crystal  symmetry  functional  number of electrons in occupied 3d states per Sc atom  number of electrons in occupied 5d states per Au atom  gold 5d band centre (filled states only, Fermi level at zero) [eV]  number of electrons in occupied 2p states per C atom  carbon 2p band centre (filled states only, Fermi level at zero) [eV]
hexagonal AuCSc$_2$  P6$_3$/mmc  r2SCAN meta-GGA  1.8  9.7  -5.03  3.5  -2.27